{"compound": "O at the Σ5 (310)[001] symmetric tilt grain boundary in fcc Rh", "system": "interstitial, 1.09 solute atoms per nm²", "method": "r2SCAN", "shortest O-Rh distance [Å]": 1.96, "Bader charge of the O solute [e]": -0.87, "expansion normal to the boundary, relative to the clean one [Å]": 0.07}